Simulation summary

compound; symmetry; theory; Curie temp. [K]; mean-field ordering temperature [K]; Weiss temperature [K]; width of the magnon spectrum [meV]; spin-wave stiffness [meV Å²]; exchange stiffness [pJ/m]
Mg₂MnVO₆; P1; r2SCAN+U; 41; 55; 55; 13; 30; 0.49